[PET-OMat-S (machine-learned potential)] ZrCdGa2 intermetallic [P4/mmm, no. 123]: E_f = -0.38 eV atom⁻¹
[BEEF-vdW] ordered YSc0.5In0.5N2 [P4/mmm, no. 123], -1.5% biaxial strain in the (001) plane: energy relative to the unstrained structure = 6.819 meV/atom, ⟨σ∥⟩ (tension positive) = -5.371 GPa
[PBEsol+D3(BJ)] titanium monoselenide [P6_3/mmc, no. 194], +1% uniaxial strain along [0001]: electronic density of states near the Fermi level (within about 0.2 eV) = 0.475 states/eV per atom, average band velocity magnitude at EF = 2.566 10⁵ m/s, energy relative to the unstrained structure = 1.117 meV/atom, axial stress under uniaxial loading (tensile positive) = 2.269 GPa
[DFT (r2SCAN)] ScHf3Zr2 intermetallic [P-62m, no. 189]: unit cell dimension a = 5.592 Å, c = 5.079 Å, ρ = 9.209 g/cm³, mean nearest-neighbour distance = 3.147 Å
[DFT-LDA] Ti3Ir2NiAl3 [P-62m]: electronic density of states near the Fermi level (within about 0.2 eV) = 0.418 states/eV per atom
[CAM-B3LYP+SOC] ordered HgTeSe1.5S0.5 [Cm, no. 8]: calculated minimum vertical band gap = 3.507 eV
[hybrid DFT (HSE06)] Fe3Co2 [Fmmm]: mean atomic volume = 11.9 Å3/atom
[DFT (r2SCAN)] Ga2B4As3Sb3 [P3m1, no. 156], -1% biaxial strain in the (0001) plane: ε⊥ (normal to the (0001) plane) = 0.314 %
[PET-OMAD-S (machine-learned potential)] Cd2Zn2S3Te [P3m1]: mean atomic volume = 23.9 Å3/atom
[DFT (PBEsol)] rubidium cadmium lanthanum fluoride RbCdLaF6 [P312, no. 149]: static k value = 7.6
[PBEsol+D3(BJ)] LiZn2GaO4 [I-42m]: calculated minimum vertical band gap = 1.721 eV
[HSE03] copper selenophosphate [P-43m, no. 215], +1% biaxial strain in the (001) plane: lowest ω_opt(Γ) (< 0 if imaginary) = 48.59 1/cm
[HSEsol] ordered OsAl0.5In0.5O4 [P-1, no. 2] (remark: doubtful): mean atomic volume = 10.5 Å3/atom
[DFT (r2SCAN)] lithium thallium bismuth bromide Li2TlBiBr6 [R-3, no. 148] (remark: doubtful): electron effective mass = 0.63 m_e
[BLYP] ordered ZrIn0.5Al0.5 [P4/mmm, no. 123]: E_f = -0.35 eV atom⁻¹
[SevenNet-l3i5 (machine-learned potential)] Zr3PbO8 [C222]: bulk modulus B0 = 153 GPa
[DFT (PBEsol)] copper aluminum tin selenide CuAlSnSe4 [I-4, no. 82], -1% biaxial strain in the (001) plane: energy relative to the unstrained structure = 0.843 meV/atom, ⟨σ∥⟩ (tension positive) = -0.571 GPa
[vdW-DF-cx] LaY3Sb2Se2 [Pm, no. 6], -1.5% biaxial strain in the (100) plane: electronic density of states near the Fermi level (within about 0.2 eV) = 0.406 states/eV per atom, energy relative to the unstrained structure = 3.783 meV/atom, ⟨σ∥⟩ (tension positive) = -1.489 GPa
[DFT (r2SCAN)] hafnium indium carbide [R3m, no. 160]: lowest ω_opt(Γ) (< 0 if imaginary) = 76.22 1/cm
[TPSS] Zr3S4Te2 [P-3m1, no. 164], at 6 GPa: electronic density of states near the Fermi level (within about 0.2 eV) = 0.265 states/eV per atom
[hybrid DFT (HSE06)] hexagonal PtSn: lowest ω_opt(Γ) (< 0 if imaginary) = 78.95 1/cm
[PET-OMat-S (machine-learned potential)] potassium silver iridium chloride K2AgIrCl6 [P-3m1, no. 164]: bulk modulus B0 = 11 GPa
[DFT (PBEsol)] MgCd5S4Te2 [P1, no. 1]: calculated minimum vertical band gap = 0.718 eV
[DFT (r2SCAN)] silicon [C2/m, no. 12], +2% uniaxial strain along [100]: lowest ω_opt(Γ) (< 0 if imaginary) = 101.5 1/cm, directionally averaged lattice thermal conductivity κL at 300 K = 63.28 W/mK, mean κ_lat of the monoisotopic crystal at T = 300 K = 65.96 W/mK; vs measured: unstrained Si (diamond, Fd-3m): thermal conductivity 1.48 W/(cm K) (300 K)